HSE06 (relaxed in HSE06) run on H interstitial in amorphous In-Si-O (In:Si = 5:1) (remark: a learned potential made the glass; not checked against measurements; leaves out levels buried in the valence band; some of its traps are shallow in r2SCAN, and may ionise in a larger cell) finished: σ over sites of the occupied KS defect-level energy (q = -1, OH beside two trapped electrons) = 0.31 eV